DFT results

- NaPtPS₄ (space group I4/mcm, #140), at 1.5 GPa: B1WC calculated smallest direct gap 2.783 eV